bond scission of adsorbed CH3NH2 that gives CH2NH2* and H* on molybdenum (321); harmonic transition-state theory on RPBE//rev-vdW-DF2; lg(k_fwd/s⁻¹) at 200 °C: 4.5; lg(k_fwd/s⁻¹) at 300 °C: 5.8; lg(k_fwd/s⁻¹) at 400 °C: 6.7; log10 of the site-normalized backward rate constant in s⁻¹ at unit coverages, 300 °C: 0.1; log₁₀ of the surface reaction probability per collision from the gas phase at 300 °C: -4.1
bond scission of adsorbed CH3C(C)OH that gives CH2C(C)OH* and H* on iridium (211); harmonic transition-state theory on rev-vdW-DF2 (remark: this method missed its lab check on barriers); lg(k_fwd/s⁻¹) at 200 °C: 6.6; lg(k_fwd/s⁻¹) at 300 °C: 7.6; lg(k_fwd/s⁻¹) at 400 °C: 8.2; log10 of the site-normalized backward rate constant in s⁻¹ at unit coverages, 300 °C: 3.5
the reaction CH3C(CH)CH3* → CH3C(CH)CH2* + H* on Cu(111); harmonic transition-state theory on RPBE//rev-vdW-DF2; lg(k_fwd/s⁻¹) at 200 °C: -0.5; lg(k_fwd/s⁻¹) at 300 °C: 1.7; lg(k_fwd/s⁻¹) at 400 °C: 3.3; log10 of the site-normalized backward rate constant in s⁻¹ at unit coverages, 300 °C: 7.6
conversion of adsorbed RhCl(CO)2 and adsorbed silicon into adsorbed Rh(CO)2 and adsorbed SiCl on Rh(111); harmonic transition-state theory on rev-vdW-DF2 (remark: this method missed its lab check on barriers); log10 of the site-normalized forward rate constant in s⁻¹ at unit coverages, 200 °C: 8.2; log10 of the site-normalized forward rate constant in s⁻¹ at unit coverages, 300 °C: 9.0; log10 of the site-normalized forward rate constant in s⁻¹ at unit coverages, 400 °C: 9.5; log10 of the site-normalized backward rate constant in s⁻¹ at unit coverages, 300 °C: 6.5
CHCCCH* → 2 CHC* on the Si-terminated IrSi(011) surface (b < a < c); harmonic transition-state theory on rev-vdW-DF2 (remark: this method missed its lab check on barriers; the barrier may be too low, as DFT didn't follow the whole path); lg(k_fwd/s⁻¹) at 200 °C: -4.8; lg(k_fwd/s⁻¹) at 300 °C: -1.5; lg(k_fwd/s⁻¹) at 400 °C: 0.8; log10 of the site-normalized backward rate constant in s⁻¹ at unit coverages, 300 °C: 3.7; log₁₀ of the surface reaction probability per collision from the gas phase at 300 °C: 0.0
reaction Mo((CH3)3CN)2(N(CH3)2)2(NH)* + H* → Mo((CH3)3CN)2(N(CH3)2)(NH)* + HN(CH3)2* on Mo/N-terminated β-Mo2N(001); harmonic transition-state theory on optB88-vdW//rev-vdW-DF2 (remark: the same calculation in rev-vdW-DF2 missed its lab check on barriers); log10 of the site-normalized forward rate constant in s⁻¹ at unit coverages, 200 °C: -4.3; log10 of the site-normalized forward rate constant in s⁻¹ at unit coverages, 300 °C: -1.1; log10 of the site-normalized forward rate constant in s⁻¹ at unit coverages, 400 °C: 1.1
Al–I bond cleavage in Al(N(CH3)2)3I* to give Al(N(CH3)2)3* and I* on the Al-terminated (110) surface of Al3Ta; harmonic transition-state theory on r2SCAN+rVV10//rev-vdW-DF2 (remark: the same calculation in rev-vdW-DF2 missed its lab check on barriers); lg(k_fwd/s⁻¹) at 200 °C: 6.8; lg(k_fwd/s⁻¹) at 300 °C: 7.9; lg(k_fwd/s⁻¹) at 400 °C: 8.8; log10 of the site-normalized backward rate constant in s⁻¹ at unit coverages, 300 °C: 1.2
bond scission of adsorbed CCHCHO that gives CCHCO* and H* on ruthenium (0001); harmonic transition-state theory on rev-vdW-DF2 (remark: this method missed its lab check on barriers); lg(k_fwd/s⁻¹) at 200 °C: 10.5; lg(k_fwd/s⁻¹) at 300 °C: 10.9; lg(k_fwd/s⁻¹) at 400 °C: 11.2; log10 of the site-normalized backward rate constant in s⁻¹ at unit coverages, 300 °C: 8.3
reaction Al(CH3CH(CH2)CH3)3* → Al(CH3CH(CH2)CH3)2* + CH3CH(CH2)CH3* on Al/Ni-terminated NiAl(110) precovered with 3.0 (Cp) per nm², lateral cell area: 1.64 nm²; harmonic transition-state theory on rev-vdW-DF2 (remark: this method missed its lab check on clean surfaces' barriers; it may split as it lands; the barrier may be too high, as the path starts above the reactants' lowest state; the saddle has no imaginary mode on a rigid slab; may be too fast, as any rise to the separated fragments isn't counted); lg(k_fwd/s⁻¹) at 200 °C: -8.7; lg(k_fwd/s⁻¹) at 300 °C: -5.4; lg(k_fwd/s⁻¹) at 400 °C: -3.0
reaction Ti(CH3CH(CH2)CH3)(N(CH3)2)2Cl* → Ti(N(CH3)2)2Cl* + CH3CH(CH2)CH3* on Al-terminated γ-TiAl(110); harmonic transition-state theory on RPBE//rev-vdW-DF2 (remark: may include the slab's own magnetism; the program warned about an electronic state); lg(k_fwd/s⁻¹) at 200 °C: 10.5; lg(k_fwd/s⁻¹) at 300 °C: 11.1; lg(k_fwd/s⁻¹) at 400 °C: 11.4; log10 of the site-normalized backward rate constant in s⁻¹ at unit coverages, 300 °C: 1.3
bond scission of adsorbed AlH(CH3)F that gives AlHF* and CH3* on the Al-terminated (100) surface of RuAl; harmonic transition-state theory on rev-vdW-DF2 (remark: this method missed its lab check on barriers); lg(k_fwd/s⁻¹) at 200 °C: -0.8; lg(k_fwd/s⁻¹) at 300 °C: 1.5; lg(k_fwd/s⁻¹) at 400 °C: 3.2; log10 of the site-normalized backward rate constant in s⁻¹ at unit coverages, 300 °C: 6.2; log₁₀ of the surface reaction probability per collision from the gas phase at 300 °C: 0.0
the reaction SiH2Cl2* → SiHCl2* + H* on Ni/Si-terminated NiSi(111) precovered with 1.9 acac per nm², 1.54 nm² cell, acac: acetylacetonate; harmonic transition-state theory on rev-vdW-DF2 (remark: this method missed its lab check on clean surfaces' barriers); lg(k_fwd/s⁻¹) at 200 °C: 13.0; lg(k_fwd/s⁻¹) at 300 °C: 13.0; lg(k_fwd/s⁻¹) at 400 °C: 13.0; log10 of the site-normalized backward rate constant in s⁻¹ at unit coverages, 300 °C: 4.5; log10 of the reactive sticking probability at 300 °C, assuming no blocking by the layer: -0.1
bond cleavage in CH2C* yielding CHC* + H* on ε-TaN(10-11) terminated by N atoms; harmonic transition-state theory on r2SCAN+rVV10//rev-vdW-DF2 (remark: the same calculation in rev-vdW-DF2 missed its lab check on barriers); lg(k_fwd/s⁻¹) at 200 °C: 8.1; lg(k_fwd/s⁻¹) at 300 °C: 8.9; lg(k_fwd/s⁻¹) at 400 °C: 9.5; log10 of the site-normalized backward rate constant in s⁻¹ at unit coverages, 300 °C: 3.2
Langmuir–Hinshelwood step RhCl(CO)2* + SiCl3* → Rh(CO)2* + SiCl4* on the Si termination of RhSi(011) (structure type MnP, lattice constants b < a < c); harmonic transition-state theory on RPBE//rev-vdW-DF2 (remark: the path may rise further; only an estimate, as no saddle converged); log10 of the site-normalized forward rate constant in s⁻¹ at unit coverages, 200 °C: 9.7; log10 of the site-normalized forward rate constant in s⁻¹ at unit coverages, 300 °C: 10.4; log10 of the site-normalized forward rate constant in s⁻¹ at unit coverages, 400 °C: 10.8; log10 of the site-normalized backward rate constant in s⁻¹ at unit coverages, 300 °C: 9.0
reaction MoH2Cp2* + H* → MoHCp2* + H2* on Si-terminated tetragonal MoSi2(112); harmonic transition-state theory on rev-vdW-DF2 (remark: this method missed its lab check on barriers); log10 of the site-normalized forward rate constant in s⁻¹ at unit coverages, 200 °C: 3.1; log10 of the site-normalized forward rate constant in s⁻¹ at unit coverages, 300 °C: 4.8; log10 of the site-normalized forward rate constant in s⁻¹ at unit coverages, 400 °C: 5.9; log10 of the site-normalized backward rate constant in s⁻¹ at unit coverages, 300 °C: 1.7
decomposition of adsorbed CH3N(CH)NH2 to adsorbed CH3NCH and adsorbed NH2 on the Co(0001) surface; harmonic transition-state theory on r2SCAN+rVV10//rev-vdW-DF2 (remark: the same calculation in rev-vdW-DF2 missed its lab check on barriers); lg(k_fwd/s⁻¹) at 200 °C: 7.4; lg(k_fwd/s⁻¹) at 300 °C: 8.4; lg(k_fwd/s⁻¹) at 400 °C: 9.2; log10 of the site-normalized backward rate constant in s⁻¹ at unit coverages, 300 °C: -7.5
CH3CH2CH* → CH3CH2C* + H* on the Si-terminated NiSi2(111) surface; harmonic transition-state theory on optB88-vdW//rev-vdW-DF2 (remark: the same calculation in rev-vdW-DF2 missed its lab check on barriers); lg(k_fwd/s⁻¹) at 200 °C: -1.7; lg(k_fwd/s⁻¹) at 300 °C: 1.0; lg(k_fwd/s⁻¹) at 400 °C: 2.8; log10 of the site-normalized backward rate constant in s⁻¹ at unit coverages, 300 °C: 4.5
bond scission of adsorbed SiF4 that gives SiF3* and F* on tungsten (110); harmonic transition-state theory on optB88-vdW//rev-vdW-DF2 (remark: the same calculation in rev-vdW-DF2 missed its lab check on barriers; DFT didn't follow the whole path); lg(k_fwd/s⁻¹) at 200 °C: 9.4; lg(k_fwd/s⁻¹) at 300 °C: 9.8; lg(k_fwd/s⁻¹) at 400 °C: 10.1; log10 of the site-normalized backward rate constant in s⁻¹ at unit coverages, 300 °C: 3.5; log₁₀ of the surface reaction probability per collision from the gas phase at 300 °C: -2.7
Si3H8* → SiH3SiH2SiH2* + H* on Co/Si-terminated CoSi(100); harmonic transition-state theory on optB88-vdW//rev-vdW-DF2 (remark: the same calculation in rev-vdW-DF2 missed its lab check on barriers; an adsorbate has partly split; it probably has a faster way to split; no saddle was found on the path); lg(k_fwd/s⁻¹) at 200 °C: 11.5; lg(k_fwd/s⁻¹) at 300 °C: 12.0; lg(k_fwd/s⁻¹) at 400 °C: 12.3; log10 of the site-normalized backward rate constant in s⁻¹ at unit coverages, 300 °C: 10.6
SiF2N(CH3)2* decomposition to N(CH3)2* + SiF2* on an Ni-terminated δ-Ni2Si(100) slab with axes labelled so that b < a < c; harmonic transition-state theory on r2SCAN+rVV10//rev-vdW-DF2 (remark: the same calculation in rev-vdW-DF2 missed its lab check on barriers); lg(k_fwd/s⁻¹) at 200 °C: -0.7; lg(k_fwd/s⁻¹) at 300 °C: 1.8; lg(k_fwd/s⁻¹) at 400 °C: 3.6
cleavage of adsorbed CCCC into CCC* and C* at the CsCl-type RuSi(110) surface terminated by Ru and Si atoms; harmonic transition-state theory on r2SCAN+rVV10//rev-vdW-DF2 (remark: the same calculation in rev-vdW-DF2 missed its lab check on barriers; the surface itself rearranges); lg(k_fwd/s⁻¹) at 200 °C: -3.2; lg(k_fwd/s⁻¹) at 300 °C: -0.3; lg(k_fwd/s⁻¹) at 400 °C: 1.7; log10 of the site-normalized backward rate constant in s⁻¹ at unit coverages, 300 °C: -1.4
reaction Zr(N(CH3)2)* → Zr* + N(CH3)2* on Si-terminated ZrSi2(021) (axes c < a < b); harmonic transition-state theory on rev-vdW-DF2 (remark: this method missed its lab check on barriers; the barrier may be too low, as DFT didn't follow the whole path); lg(k_fwd/s⁻¹) at 200 °C: -3.4; lg(k_fwd/s⁻¹) at 300 °C: -0.8; lg(k_fwd/s⁻¹) at 400 °C: 1.0; log10 of the site-normalized backward rate constant in s⁻¹ at unit coverages, 300 °C: 1.9
scission of chemisorbed HBr into adsorbed Br and H on C54-TiSi2(111) terminated by Si; harmonic transition-state theory on optB88-vdW//rev-vdW-DF2 (remark: the same calculation in rev-vdW-DF2 missed its lab check on barriers; the saddle is mainly another motion than the bond's breaking); lg(k_fwd/s⁻¹) at 200 °C: 12.1; lg(k_fwd/s⁻¹) at 300 °C: 12.1; lg(k_fwd/s⁻¹) at 400 °C: 12.1; log10 of the site-normalized backward rate constant in s⁻¹ at unit coverages, 300 °C: 2.9; log₁₀ of the surface reaction probability per collision from the gas phase at 300 °C: -0.2
reaction Co(CH3CH(CH3)NC(CH2)NCH(CH3)CH3)(iPr-amd)* → Co(iPr-amd)* + CH3CH(CH3)NC(CH2)NCH(CH3)CH3* on Si-terminated CoSi2(111), iPr-amd: N,N'-diisopropylacetamidinate; harmonic transition-state theory on rev-vdW-DF2 (remark: this method missed its lab check on barriers); lg(k_fwd/s⁻¹) at 200 °C: 6.5; lg(k_fwd/s⁻¹) at 300 °C: 7.7; lg(k_fwd/s⁻¹) at 400 °C: 8.5; log10 of the site-normalized backward rate constant in s⁻¹ at unit coverages, 300 °C: -8.4
the reaction Al(C2H5)(EtCp)* → Al(C2H5)* + (EtCp)* on Al/Ir-terminated IrAl(110); harmonic transition-state theory on r2SCAN+rVV10//rev-vdW-DF2 (remark: the same calculation in rev-vdW-DF2 missed its lab check on barriers); lg(k_fwd/s⁻¹) at 200 °C: 8.6; lg(k_fwd/s⁻¹) at 300 °C: 9.5; lg(k_fwd/s⁻¹) at 400 °C: 10.1; log10 of the site-normalized backward rate constant in s⁻¹ at unit coverages, 300 °C: 8.9
surface decomposition of AlCl3I* to AlCl2I* + Cl* on the Al termination of θ-CuAl2(001); harmonic transition-state theory on optB88-vdW//rev-vdW-DF2 (remark: the same calculation in rev-vdW-DF2 missed its lab check on barriers); lg(k_fwd/s⁻¹) at 200 °C: 10.5; lg(k_fwd/s⁻¹) at 300 °C: 10.9; lg(k_fwd/s⁻¹) at 400 °C: 11.2; log10 of the site-normalized backward rate constant in s⁻¹ at unit coverages, 300 °C: 8.7